First-principles data

diffusion of the pair of substitutional Cu and a vacancy on Ru sites along the Σ7 (321)[-111] symmetric tilt grain boundary in CsCl-type RuAl / RPBE (remark: not checked against measurements) / energy of the defect at the boundary minus that of the same defect in bulk RuAl -1.21 eV